[a collision-limit estimate on PBE0-D3(BJ)] the gas-phase reaction PHCl2 → PCl2 + H (remark: not checked against measurements): log10 of an upper bound on the high-pressure rate constant in s⁻¹ (200 °C) = -15.3, log10 of an upper bound on the high-pressure rate constant in s⁻¹ (300 °C) = -9.8, log10 of an upper bound on the high-pressure rate constant in s⁻¹ (400 °C) = -5.8
[DFT (PBEsol)] 180° domain wall on the (110) plane of Pca2_1 Hf0.5Zr0.5O2, with the tetragonal pattern kept and the polar layers in register, cations ordered in planes that alternate along c (remark: not checked against measurements): wall energy = 318.8 mJ/m², barrier for the whole wall to move one step (with oxygen staying in its cation tetrahedron) = 69.8 mJ/m², change in polarization across the wall (with oxygen staying in its cation tetrahedron) = 108.8 μC/cm²
[r²SCAN+rVV10//rev-vdW-DF2] reaction Ni(CO)4* → Ni(CO)3* + CO* on Al/Ni-terminated NiAl(110) precovered with 5.3 CH3 per nm², lateral cell area: 0.94 nm² (remark: the same calculation in rev-vdW-DF2 missed its lab check on clean surfaces' barriers; the layer rearranges into a lower form than its reference; counts from the reactant's rearranged layer; the top may be too high, as its layer is in a higher form than the reactant's; the top lies below the separated reactants or products): activation barrier from the adsorbed reactant = -0.03 eV
[r²SCAN+rVV10] free-standing HfO2 slab (parent phase: antipolar orthorhombic Pbca, orientation: (210), cation layers: 5), indexing cell: 10.0 × 5.2 × 5.0 Å, adsorbates: none (remark: the same calculation in HSE06 missed its lab check; the k-mesh can miss a band edge): ionisation energy (from the bulk band edge, face with the higher vacuum level) = 6.49 eV, ionisation energy (from the bulk band edge, face with the lower vacuum level) = 6.40 eV
[HSE06-D3(BJ)//r²SCAN+rVV10] amorphous Al2O3 with 7.2 OH/nm², reaction O-H* + GeCl4 → O-GeCl3* + HCl, slab cell with a surface area of 1.11 nm² (remark: not checked against measurements; one patch of a glass that a learned potential made; the slab has a lower form): reaction energy (from the separated reactants to the adsorbed products) = -0.86 eV, reaction energy (from the separated reactants to the separated products) = -0.43 eV, desorption energy of the gaseous product = 0.43 eV
[r²SCAN ΔSCF on r²SCAN+rVV10 geometries] hydroxylated (0001) surface of wurtzite ZnO with 5.6 bridging OH groups per nm², surface O atom (bonded to H and 2 Zn; accepting an H bond from O; 0.1 Å above the adsorbate-free surface's top heavy atom) beside reacted EtOH (split into C2H5O (on Zn) and H (on O)), surface concentration Γ = 0.92 nm⁻² (remark: the slab has an unscreened polarization field; other products may be lower): final-state (screening) part of the O 1s shift (relative to the substrate's own line) = 1.07 eV
[r²SCAN+rVV10//rev-vdW-DF2] loss of one H atom from adsorbed NH2 to the Ni(111) surface, leaving NH* and H* (remark: the same calculation in rev-vdW-DF2 missed its lab check): activation barrier from the adsorbed reactant = 0.80 eV
[r²SCAN-D4//ωB97X-D3(BJ)] gas-phase dissociative ionization e⁻ + BCl3(thf) → BCl3 + THF⁺ + 2 e⁻, thf: tetrahydrofuran (remark: not checked against measurements): thermochemical threshold energy at 0 K = 9.61 eV